When MgRh2CuB (P4/mmm) is calculated with SevenNet-l3i5 (machine-learned potential), the elastic constant C44 is 25.96 GPa, the Poisson's ratio (Hill average) is 0.355, the longitudinal speed of sound in a polycrystal is 5.559 km/s, the transverse speed of sound in a polycrystal is 2.634 km/s and the elastic Debye temperature is 371.6 K.
We ran DFT (PBEsol) on In5GaP5As (P3m1, No. 156) and found that its elastic constant C44 is 28.94 GPa, its Poisson's ratio (Hill average) is 0.288, its Vickers hardness (empirical estimate) is 4.960 GPa, its longitudinal speed of sound in a polycrystal is 4.773 km/s, its transverse speed of sound in a polycrystal is 2.603 km/s and its elastic Debye temperature is 295.9 K.
When Ti5Mo3 (P4/mmm, No. 123) is calculated with PET-MAD-S 1.6 (machine-learned potential), the elastic constant C44 is 13.14 GPa, the Poisson's ratio (Hill average) is 0.425, the longitudinal speed of sound in a polycrystal is 4.971 km/s, the transverse speed of sound in a polycrystal is 1.790 km/s and the elastic Debye temperature is 238.2 K.
When Ca3STe2 (I4/mmm, No. 139) is calculated with PET-OMat-S (machine-learned potential), the elastic constant C44 is 20.95 GPa, the Poisson's ratio (Hill average) is 0.231, the longitudinal speed of sound in a polycrystal is 4.454 km/s, the transverse speed of sound in a polycrystal is 2.636 km/s and the elastic Debye temperature is 280.5 K.
We ran MACE-MPA-0 (machine-learned potential) on V3Co4Zn (R-3m, No. 166) and found that its elastic constant C44 is 35.00 GPa, its Poisson's ratio (Hill average) is 0.400, its longitudinal speed of sound in a polycrystal is 5.319 km/s, its transverse speed of sound in a polycrystal is 2.176 km/s and its elastic Debye temperature is 321.0 K.
When Ag2CdPbS4 (I-42m) is calculated with PET-MAD-S 1.6+D3(BJ) (machine-learned potential), the elastic constant C44 is 16.20 GPa, the Poisson's ratio (Hill average) is 0.407, the longitudinal speed of sound in a polycrystal is 3.556 km/s, the transverse speed of sound in a polycrystal is 1.405 km/s and the elastic Debye temperature is 162.2 K.
When Ti2AlRh (P4/mmm, No. 123) is calculated with MACE-MPA-0 (machine-learned potential) (remark: doubtful: it relaxed to a cell whose proportions differ from the given one's by over 8%), the elastic constant C44 is 72.28 GPa and the Poisson's ratio (Hill average) is 0.391.
We ran HSE06 hybrid DFT on HfPdAgAl (F-43m) and found that its elastic constant C44 is 56.71 GPa and its Poisson's ratio (Hill average) is 0.402.
We ran PET-OMat-S (machine-learned potential) on Cu3AlNi2 (P3m1, No. 156) and found that its elastic constant C44 is 53.78 GPa, its Poisson's ratio (Hill average) is 0.327, its longitudinal speed of sound in a polycrystal is 5.329 km/s, its transverse speed of sound in a polycrystal is 2.702 km/s and its elastic Debye temperature is 394.8 K.
When TiCuAl4 (I4/mmm, No. 139) is calculated with PET-MAD-S 1.6 (machine-learned potential), the elastic constant C44 is 52.91 GPa and the Poisson's ratio (Hill average) is 0.290.
We ran MACE-MPA-0 (machine-learned potential) on MoGaB4 (P6/mmm, No. 191) and found that its elastic constant C44 is 31.92 GPa, its Poisson's ratio (Hill average) is 0.245, its longitudinal speed of sound in a polycrystal is 6.399 km/s, its transverse speed of sound in a polycrystal is 3.719 km/s and its elastic Debye temperature is 569.3 K.
When VPtAl2 (P4/mmm, No. 123) is calculated with PET-OMAD-S (machine-learned potential), the elastic constant C44 is 99.37 GPa, the Poisson's ratio (Hill average) is 0.308, the longitudinal speed of sound in a polycrystal is 5.467 km/s, the transverse speed of sound in a polycrystal is 2.877 km/s and the elastic Debye temperature is 396.7 K.
When BaSr2La (P4/mmm, No. 123) is calculated with PET-OMAD-S (machine-learned potential) (remark: doubtful: it relaxed to a cell whose proportions differ from the given one's by over 8%), the elastic constant C44 is 14.73 GPa, the Poisson's ratio (Hill average) is 0.157, the longitudinal speed of sound in a polycrystal is 2.650 km/s, the transverse speed of sound in a polycrystal is 1.690 km/s and the elastic Debye temperature is 153.2 K.
When TaNiCu (P-6m2, No. 187) is calculated with EAM (force field), the elastic constant C44 is 40.82 GPa, the Poisson's ratio (Hill average) is 0.335, the longitudinal speed of sound in a polycrystal is 4.157 km/s, the transverse speed of sound in a polycrystal is 2.069 km/s and the elastic Debye temperature is 291.5 K.
We ran PET-OMAD-S+D3(BJ) (machine-learned potential) on GaAlSeS (P3m1) and found that its elastic constant C44 is 12.59 GPa and its Poisson's ratio (Hill average) is 0.289.
We ran DFT (PBEsol) on BaSr2Y4O9 (R3, No. 146) and found that its elastic constant C44 is 36.83 GPa, its highest zone-centre vibration of the computed cell is 632.7 cm⁻¹, its energy of mixing from Sr3Y4O9 and Ba3Y4O9 in the R3 structure is 1.301 meV/atom, its Poisson's ratio (Hill average) is 0.316, its longitudinal speed of sound in a polycrystal is 5.888 km/s and its transverse speed of sound in a polycrystal is 3.053 km/s.
We ran PET-MAD-S 1.6 (machine-learned potential) on Zr3Ge3N8 (R-3m, No. 166) and found that its elastic constant C44 is 73.69 GPa, its Poisson's ratio (Hill average) is 0.333, its longitudinal speed of sound in a polycrystal is 7.233 km/s, its transverse speed of sound in a polycrystal is 3.622 km/s and its elastic Debye temperature is 531.3 K.
When MgZrIrGa (F-43m, No. 216) is calculated with DFT (PBEsol), the elastic constant C44 is 99.75 GPa and the Poisson's ratio (Hill average) is 0.344.
When Cs3TaO8 (I-42m, No. 121) is calculated with PET-OMAD-S (machine-learned potential), the elastic constant C44 is 8.03 GPa, the Poisson's ratio (Hill average) is 0.336, the longitudinal speed of sound in a polycrystal is 2.904 km/s, the transverse speed of sound in a polycrystal is 1.443 km/s and the elastic Debye temperature is 182.5 K.
When ordered NaMgP0.5As0.5 (P4mm, No. 99) is calculated with PET-OMAD-S (machine-learned potential), the elastic constant C44 is 14.78 GPa, the Poisson's ratio (Hill average) is 0.259, the longitudinal speed of sound in a polycrystal is 4.978 km/s, the transverse speed of sound in a polycrystal is 2.839 km/s and the elastic Debye temperature is 335.3 K.
When IrRh4Al5 (P4/m, No. 83) is calculated with MACE-MPA-0 (machine-learned potential), the elastic constant C44 is 120.9 GPa, the Poisson's ratio (Hill average) is 0.288, the longitudinal speed of sound in a polycrystal is 6.240 km/s, the transverse speed of sound in a polycrystal is 3.403 km/s and the elastic Debye temperature is 474.2 K.
When Ca2Ni3 (P-3m1, No. 164) is calculated with PET-OMat-S (machine-learned potential), the elastic constant C44 is 10.54 GPa and the Poisson's ratio (Hill average) is 0.259.
We ran DFT (PBEsol) on ordered Ga0.6Al0.4P0.4Sb0.6 (R3m, No. 160) and found that its elastic constant C44 is 31.15 GPa, its Poisson's ratio (Hill average) is 0.260, its Vickers hardness (empirical estimate) is 5.460 GPa, its longitudinal speed of sound in a polycrystal is 4.938 km/s, its transverse speed of sound in a polycrystal is 2.813 km/s and its elastic Debye temperature is 318.0 K.
When FeCoNi (I4mm, No. 107) is calculated with MACE-MPA-0 (machine-learned potential), the elastic constant C44 is 106.5 GPa, the Poisson's ratio (Hill average) is 0.317, the longitudinal speed of sound in a polycrystal is 5.620 km/s, the transverse speed of sound in a polycrystal is 2.907 km/s and the elastic Debye temperature is 431.9 K. As measured, FeCoNi (Fm-3m) has a Poisson's ratio of 0.35 (polycrystal).